First-principles data

With r2SCAN+rVV10, we obtain for C12H19CuN5O2S (P-1, triclinic) a quadrupole coupling size (S) of 35.0 MHz and a highest NQR line (S) of 18.0 MHz.

With DFT (r2SCAN), we obtain for Sc4Rh3 (R-3m, rhombohedral) an interband ε2 (0.5 eV) of 39, an interband ε2 (0.75 eV) of 36, an interband ε2 (1 eV) of 40, an interband ε2 (1.25 eV) of 33, an interband ε2 (1.5 eV) of 26 and an interband ε2 (2 eV) of 15.

Calculations on CaYIrGe2 (C2/m, monoclinic) with DFT (r2SCAN) yield a bulk modulus of 89 GPa.

With DFT (r2SCAN), we obtain for Hf3Re2Zn (P4/mmm, tetragonal) an electrons per atom (filled shells, Hf 5d) of 3.1, a band centre from the Fermi level (filled shells, Hf 5d) of -2.14 eV, an electrons per atom (filled shells, Re 5d) of 6.1, a band centre from the Fermi level (filled shells, Re 5d) of -1.87 eV, an electrons per atom (filled shells, Zn 3d) of 9.9 and a band centre from the Fermi level (filled shells, Zn 3d) of -7.14 eV.

Calculations on C22H16CoN14S2 (P-1) with r2SCAN+rVV10 yield an elastic constant (C24) of -3.6 GPa, an elastic constant (C25) of -3.5 GPa, an elastic constant (C26) of 3.8 GPa, an elastic constant (C34) of -0.4 GPa, an elastic constant (C35) of -9.4 GPa and an elastic constant (C36) of -1.1 GPa.

Calculations on Fr2YCuBr6 (Fm-3m, cubic) with DFT (r2SCAN) yield a r2SCAN gap without the coupling of 2.65 eV.

With DFT (r2SCAN), we obtain for BaCa12 (I4/mmm, tetragonal) a field gradient Vzz (Ba) of 2.91 ×10²¹ V/m², a field gradient's asymmetry (Ba) of 0.00, a quadrupole coupling size (Ba) of 16.6 MHz and a highest NQR line (Ba) of 8.29 MHz.

With DFT (r2SCAN), we obtain for Hf2Ni2Ir (P4/mbm, tetragonal) a colour CIELAB (L*) of 77, a colour CIELAB (a*) of 1, a colour CIELAB (b*) of 8 and a colour CIELAB (C*) of 8.